DFT results

Calculations on the N_P-O_P associate in 3C-GaP (charge +1, Cs symmetry, local vibrational mode: the 4th highest of 6, shared by the defect's N and O) with r2SCAN (remark: may lie within the host's longitudinal optical band) yield an isotope shift of the harmonic wavenumber (¹⁵N in place of ¹⁴N at the defect's N) of -5.0 cm-1 and an isotope shift of the harmonic wavenumber (¹⁸O in place of ¹⁶O at the defect's O) of -17.0 cm-1.